Simulation summary

| Compound | Case | Method | Remark | Bader charge of the reacting O atom at the transition state [e] | Bader charge of the reacting H atom at the transition state [e] | Bader charge of the reacting Ti atom at the transition state [e] | Bader charge of the reacting Cl atom at the transition state [e] |
|---|---|---|---|---|---|---|---|
| amorphous SiO2 with 4.1×10¹⁴ OH/cm² | reaction O-H* + TiCl4 → O-TiCl3* + HCl at a full inhibitor layer of bis(dimethylamino)dimethylsilane (bound by SiMe2(NMe2)2 + H* → SiC4H12N* + C2H7N; 2.1 per nm²), less one molecule per cell,, 1.45 nm² cell | r²SCAN+rVV10 | an unconfirmed saddle; one patch of a glass that a learned potential made; the reference layer relaxed to a lower form; the slab has a lower form | -1.44 | 0.55 | 2.12 | -0.65 |